First-principles data

At the PBEsol with a finer k-mesh on r²SCAN+rVV10 geometries level, a shorted capacitor of wurtzite Al0.67Sc0.33N (0001) between Pt(111) electrodes (8 cation planes thick, ordered alloy with zigzag chains of the rarer cation, fcc Pt strained to fit the film, abrupt single-domain model, with Hf in place of all the outermost cations at its top interface, at the top electrode) (remark: the same calculation in r2SCAN+rVV10 missed its lab check; includes any change in the interface's bonding) shows an n-type SBH difference between polarization states (away from minus toward the electrode) of 1.35 eV. According to PBEsol on r²SCAN+rVV10 geometries, a shorted capacitor of polar (Pca21) Hf0.5Zr0.5O2 (001) between Si-ended CoSi2(001) electrodes (8 cation planes thick, ordered alloy, fluorite-type CoSi2 strained to fit the film, abrupt single-domain model, polarization counted from cubic fluorite, with 1/2 O removed and 1/2 F added for each outermost cation at its top interface, at the top electrode) (remark: the same calculation in r2SCAN+rVV10 missed its lab check; the electrode is strained by up to 5.1%; includes any change in the interface's bonding) has an n-type SBH difference between polarization states (away from minus toward the electrode) of -0.62 eV. According to TASK on r²SCAN+rVV10 geometries, (001)-oriented polar orthorhombic ZrO₂ (space group Pca2_1) between short-circuited (110)-oriented tungsten electrodes (8 cation planes thick, bcc W strained to fit the film, abrupt single-domain model, polarization counted from cubic fluorite, with 1/2 O removed for each outermost cation at its top interface, at the top electrode) (remark: the same calculation in r2SCAN+rVV10 missed its lab check; includes any change in the interface's bonding) has an n-type SBH difference between polarization states (away from minus toward the electrode) of 0.05 eV. According to PBEsol on r²SCAN+rVV10 geometries, a parallel-plate capacitor of wurtzite-type Al₀.₆₇Sc₀.₃₃N(0001) with both Mo(110) plates grounded (8 cation planes thick, ordered alloy with zigzag chains of the rarer cation, at +1% biaxial strain, bcc Mo strained to fit the film, abrupt single-domain model) (remark: the same calculation in r2SCAN+rVV10 missed its lab check; includes any change in the interface's bonding) has an n-type SBH difference between polarization states (away from minus toward the electrode) of -0.29 eV. According to TASK on r²SCAN+rVV10 geometries, a shorted capacitor of polar (Pca21) Hf0.5Zr0.5O2 (001) on Ti-ended TiN(111) and under Ta-ended TaN(111) (8 cation planes thick, ordered alloy, rock-salt TiN and rock-salt TaN strained to fit the film, abrupt single-domain model, polarization counted from cubic fluorite, at the bottom electrode) (remark: the same calculation in r2SCAN+rVV10 missed its lab check; an electrode reconstructed; includes any change in the interface's bonding) has an n-type SBH difference between polarization states (away from minus toward the electrode) of 0.81 eV. At the PBEsol with a finer k-mesh on r²SCAN+rVV10 geometries level, (0001)-oriented wurtzite Zn₀.₆₇Mg₀.₃₃O between short-circuited nitrogen-terminated HfN(111) electrodes (8 cation layers, ordered alloy whose minority cations form zigzag chains, rocksalt HfN pseudomorphic to the film, single ferroelectric domain, abrupt junctions) (remark: the same calculation in r2SCAN+rVV10 missed its lab check; an electrode reconstructed; a band edge is near the Fermi level in r2SCAN+rVV10, so carriers may spill into the film; includes any change in the interface's bonding) shows an n-type SBH difference between polarization states (away from minus toward the electrode) of 0.59 eV. According to PBEsol with a finer k-mesh on r²SCAN+rVV10 geometries, the Au(001)/P4mm-PbZr₀.₅Ti₀.₅O₃(001)/Au(001) junction in short circuit (film 17 cation planes thick, (Zr,Ti)O₂ termination, ordered-alloy model, Au (fcc) strained to fit the film, abrupt monodomain interfaces) (remark: the same calculation in r2SCAN+rVV10 missed its lab check; sensitive to the k-mesh; includes any change in the interface's bonding) has an n-type SBH difference between polarization states (away from minus toward the electrode) of 1.10 eV. According to RPBE on r²SCAN+rVV10 geometries, a parallel-plate capacitor of wurtzite-type Ga₀.₆₇Sc₀.₃₃N(0001) with both Pd(111) plates grounded (8 cation layers thick, ordered alloy with minority cations in zigzag chains, fcc Pd strained to match the film, abrupt interfaces, single domain) (remark: the same calculation in r2SCAN+rVV10 missed its lab check; includes any change in the interface's bonding) has an n-type SBH difference between polarization states (away from minus toward the electrode) of 0.16 eV. At the PBEsol with a finer k-mesh on r²SCAN+rVV10 geometries level, a metal–ferroelectric–metal stack (P4mm PbTiO₃ (001) film, IrO₂ (110) electrodes with O termination, short-circuited) (11 cation planes thick, ending in PbO, rutile IrO2 strained to fit the film, single domain) (remark: the same calculation in r2SCAN+rVV10 missed its lab check; an electrode reconstructed; an interface reacted; includes any change in the interface's bonding) shows an n-type SBH difference between polarization states (away from minus toward the electrode) of 0.34 eV. According to PBEsol on r²SCAN+rVV10 geometries, (111)-oriented polar orthorhombic Hf₀.₅Zr₀.₅O₂ (space group Pca2_1) between short-circuited (0001)-oriented ruthenium electrodes (6 cation planes thick, ordered alloy, hcp Ru strained to fit the film, abrupt single-domain model, polarization counted from cubic fluorite, with Pt in place of the metal of the electrode's first plane at its top interface, at the top electrode) (remark: the same calculation in r2SCAN+rVV10 missed its lab check; includes any change in the interface's bonding) has an n-type SBH difference between polarization states (away from minus toward the electrode) of 0.21 eV. At the PBEsol on r²SCAN+rVV10 geometries level, (001)-oriented polar orthorhombic Hf₀.₅Zr₀.₅O₂ (space group Pca2_1) between short-circuited (110)-oriented molybdenum electrodes (8 cation planes thick, ordered alloy, bcc Mo strained to fit the film, abrupt single-domain model, polarization counted from cubic fluorite, with Ta in place of the metal of the electrode's first plane at its top interface, at the top electrode) (remark: the same calculation in r2SCAN+rVV10 missed its lab check; includes any change in the interface's bonding) shows an n-type SBH difference between polarization states (away from minus toward the electrode) of 0.08 eV. At the r²SCAN+rVV10 level, a shorted capacitor of polar (Pca21) Hf0.5Zr0.5O2 (111) between Pt(111) electrodes (6 cation planes thick, ordered alloy, fcc Pt strained to fit the film, abrupt single-domain model, polarization counted from cubic fluorite, with Si in place of all the outermost cations at its top interface, at the top electrode) (remark: this method missed its lab check; an electrode reconstructed; rough, as the potential in the film isn't linear; includes any change in the interface's bonding) shows an n-type SBH difference between polarization states (away from minus toward the electrode) of 1.71 eV and a λ_eff of 0.383 Å. At the PBEsol with a finer k-mesh on r²SCAN+rVV10 geometries level, (001)-oriented polar orthorhombic Hf₀.₅Zr₀.₅O₂ (space group Pca2_1) between short-circuited titanium-terminated TiN(111) electrodes (8 cation planes thick, ordered alloy, rock-salt TiN strained to fit the film, abrupt single-domain model, polarization counted from cubic fluorite, with 1/2 O added for each outermost cation at its top interface, at the bottom electrode) (remark: the same calculation in r2SCAN+rVV10 missed its lab check; electrons in the film probably pin an interface's barrier; includes any change in the interface's bonding) shows an n-type SBH difference between polarization states (away from minus toward the electrode) of 0.38 eV. According to PBEsol with a finer k-mesh on r²SCAN+rVV10 geometries, a shorted capacitor of wurtzite Al0.86Sc0.14N (0001) between MoSi2(110) electrodes (8 cation planes thick, ordered alloy with zigzag chains of the rarer cation, tetragonal MoSi2 strained to fit the film, abrupt single-domain model) (remark: the same calculation in r2SCAN+rVV10 missed its lab check; the electrode is strained by up to 7.5%; an electrode reconstructed; includes any change in the interface's bonding) has an n-type SBH difference between polarization states (away from minus toward the electrode) of -0.24 eV. At the spin-polarized r²SCAN+rVV10 on geometries relaxed without spin level, a shorted capacitor of tetragonal (P4mm) PbTiO3 (001) between RuO2-ended SrRuO3(001) electrodes (17 cation planes thick, ending in PbO, cubic perovskite SrRuO3 strained to fit the film, abrupt single-domain model, with Ca in place of all the outermost cations at its top interface, at the bottom electrode) (remark: the same calculation in r2SCAN+rVV10 missed its lab check; sensitive to spin; a band edge is near the Fermi level in r2SCAN+rVV10, so carriers may spill into the film; includes any change in the interface's bonding) shows an n-type SBH difference between polarization states (away from minus toward the electrode) of 1.08 eV. At the RPBE on r²SCAN+rVV10 geometries level, (0001)-oriented wurtzite Al₀.₆₇Sc₀.₃₃N between short-circuited titanium-terminated TiN(111) electrodes (8 cation planes thick, ordered alloy with zigzag chains of the rarer cation, rock-salt TiN strained to fit the film, single domain, with Mg in place of all the outermost cations at its top interface, at the top electrode) (remark: the same calculation in r2SCAN+rVV10 missed its lab check; the electrode is strained by up to 5.6%; an interface reacted; includes any change in the interface's bonding) shows an n-type SBH difference between polarization states (away from minus toward the electrode) of 0.39 eV. According to PBEsol with a finer k-mesh on r²SCAN+rVV10 geometries, the Pt(001)/P4mm-BaTiO₃(001)/Pt(001) junction in short circuit (17 cation planes thick, ending in BaO, fcc Pt strained to fit the film, abrupt single-domain model, with Sr in place of all the outermost cations at its top interface, at the top electrode) (remark: the same calculation in r2SCAN+rVV10 missed its lab check; includes any change in the interface's bonding) has an n-type SBH difference between polarization states (away from minus toward the electrode) of 0.27 eV. At the r²SCAN+rVV10 level, a shorted capacitor of tetragonal (P4mm) PbTiO3 (001) between Pt(001) electrodes (17 cation planes thick, ending in PbO, fcc Pt strained to fit the film, abrupt single-domain model, with Ba in place of all the outermost cations at its top interface, at the bottom electrode) (remark: this method missed its lab check; carriers spilled into the film in r2SCAN+rVV10, so barriers and fields reflect a pinned band edge, not the interface; includes any change in the interface's bonding) shows an n-type SBH difference between polarization states (away from minus toward the electrode) of 0.24 eV and a λ_eff of 0.014 Å. According to LDA on r²SCAN+rVV10 geometries, a slab of hexagonal wurtzite Al₀.₆₇Sc₀.₃₃N(0001) in contact on both sides with the (0001) surface of short-circuited ruthenium electrodes (8 cation planes thick, ordered alloy with zigzag chains of the rarer cation, hcp Ru strained to fit the film, abrupt single-domain model, with 2/3 N added for each outermost cation at its top interface, at the bottom electrode) (remark: the same calculation in r2SCAN+rVV10 missed its lab check; includes any change in the interface's bonding) has an n-type SBH difference between polarization states (away from minus toward the electrode) of -0.17 eV. At the r²SCAN+rVV10 level, a short-circuited SrVO₃(001)/ZrO₂(001)/SrVO₃(001) capacitor with a polar Pca2_1 film and VO₂-terminated electrodes (thickness 8 cation planes, electrode cubic perovskite SrVO₃ matched to the film lattice, ideal abrupt monodomain model, polarization measured from the cubic fluorite reference) (remark: this method missed its lab check; the electrode is strained by up to 6.3%; an electrode reconstructed; sensitive to spin; includes any change in the interface's bonding) shows an n-type SBH difference between polarization states (away from minus toward the electrode) of -1.38 eV and a λ_eff of -0.084 Å. At the PBEsol with a finer k-mesh on r²SCAN+rVV10 geometries level, (111)-oriented polar orthorhombic ZrO₂ (space group Pca2_1) between short-circuited (0001)-oriented ruthenium electrodes (6 cation planes thick, hcp Ru strained to fit the film, abrupt single-domain model, polarization counted from cubic fluorite, with 1 O added for each outermost cation at its top interface, at the bottom electrode) (remark: the same calculation in r2SCAN+rVV10 missed its lab check; includes any change in the interface's bonding) shows an n-type SBH difference between polarization states (away from minus toward the electrode) of -0.27 eV. According to PBEsol with a finer k-mesh on r²SCAN+rVV10 geometries, (001)-oriented polar orthorhombic HfO₂ (space group Pca2_1) between short-circuited tantalum-terminated TaC(111) electrodes (thickness: 8 cation planes, electrodes: TaC (B1) strained to the film, model: abrupt single-domain, P reference: cubic fluorite) (remark: the same calculation in r2SCAN+rVV10 missed its lab check; includes any change in the interface's bonding) has an n-type SBH difference between polarization states (away from minus toward the electrode) of -0.77 eV. According to TASK on r²SCAN+rVV10 geometries, (001)-oriented polar orthorhombic HfO₂ (space group Pca2_1) between short-circuited (110)-oriented molybdenum electrodes (ferroelectric thickness 8 cation layers, mismatch strain applied to the bcc Mo metal, abrupt junctions, one domain, P referred to centrosymmetric cubic fluorite) (remark: the same calculation in r2SCAN+rVV10 missed its lab check; includes any change in the interface's bonding) has an n-type SBH difference between polarization states (away from minus toward the electrode) of -0.47 eV. According to LDA on r²SCAN+rVV10 geometries, a parallel-plate capacitor of wurtzite-type AlN(0001) with both Cr(111) plates grounded (8 cation layers thick, bcc Cr strained to match the film, abrupt interfaces, single domain) (remark: the same calculation in r2SCAN+rVV10 missed its lab check; an electrode reconstructed; includes any change in the interface's bonding) has an n-type SBH difference between polarization states (away from minus toward the electrode) of -0.37 eV.